DFT results

At the r²SCAN level, Sr2Au3In4Bi (P-4m2) shows a volume of 26.5 Å³ per atom.

According to r²SCAN, CaMgAu<sub>2</sub>Zn<sub>2</sub> (P-3m1, No. 164) has a volume of 19.5 Å³ per atom.

According to r²SCAN, Y<sub>5</sub>Ni<sub>2</sub>Si (I4/mcm, No. 140) has a volume of 23.1 Å³ per atom.

At the r²SCAN level, LaRhPtIn<sub>2</sub> (P4/nmm, No. 129) shows a volume of 22.4 Å³ per atom.

At the r²SCAN level, Zr<sub>3</sub>Rh<sub>2</sub>PtAl<sub>3</sub> (P-62m, No. 189) shows a volume of 17.4 Å³ per atom.

According to r2SCAN+rVV10, Ba6Rh2AsBr3 (C2/m) has a volume of 35.5 Å³ per atom.

At the r²SCAN level, Ti<sub>4</sub>PdZn<sub>5</sub> (P4/mmm, No. 123) shows a volume of 15.1 Å³ per atom.

At the r²SCAN level, HfPd<sub>7</sub> (I4/mmm, No. 139) shows a volume of 15.4 Å³ per atom.